When the neutral point defect v<sub>Cu</sub> (site 2 of 2) in Ni<sub>3</sub>Cu<sub>4</sub> (I4/mmm, no. 139) (35-atom supercell) is calculated with OFR2, the density of states within about 0.4 eV of the Fermi energy is 0.931 states/eV per atom and the maximum site-projected spin moment is 0.503 μB. We ran PBEsol on the (11-20) surface of Ti<sub>2</sub>VMoC<sub>4</sub> (R3m, no. 160) (6.0 Å thick) and found that its E<sub>vac</sub> − E<sub>F</sub> is 4.11 eV. We ran PET-OMAD-S (machine-learned potential) on the point defect Sb<sub>Si</sub> in L12 trinickel silicide (substitution level 1/8) and found that its ΔE<sub>sub</sub> is 1.80 eV. We ran PBEsol on Cd substituting for Cu in LaCuO3 (R-3c) (12.5% Cd) and found that its density of states within about 0.4 eV of the Fermi energy is 0.261 states/eV per atom. We ran HSE06 on the (110) surface of Mg<sub>3</sub>Ir<sub>2</sub>Ag (P4/mmm, no. 123) (11.2 Å thick) (remark: doubtful: it includes the strain energy of another functional's geometry) and found that its surface energy per unit area is 1.57 J m-2. We ran HSE06 on CuAgBiO<sub>3</sub> (Pc, no. 7) and found that its calculated bandgap is 0.38 eV. When the point defect Pb<sub>Cu</sub> in Cu<sub>2</sub>In<sub>2</sub>S<sub>3</sub>Te (C2, no. 5) (substitution level 1/8) is calculated with LDA (remark: doubtful: it includes the strain energy of another functional's geometry), the ΔE<sub>sub</sub> is 0.99 eV. When SrCaCoMoO<sub>6</sub> (I-4, no. 82) is calculated with r2SCAN, the E<sub>form</sub> is -2.53 eV per atom. We ran TASK on Sc<sub>3</sub>TeSe (P2<sub>1</sub>/m, no. 11) and found that its density of states within about 0.2 eV of the Fermi energy is 0.654 states/eV per atom. When the (100) surface of CoAu<sub>3</sub>Cu<sub>2</sub>Sn<sub>6</sub> (C2/m, no. 12) (19.4 Å thick) is calculated with r2SCAN, the E<sub>vac</sub> − E<sub>F</sub> is 4.72 eV. When Y<sub>4</sub>TeSe<sub>2</sub> (R-3m, no. 166) is calculated with OFR2, the density of states within about 0.4 eV of the Fermi energy is 0.619 states/eV per atom. We ran HISS on Li<sub>2</sub>InSbSe<sub>4</sub> (I-4m2, no. 119) and found that its calculated bandgap is 0.00 eV.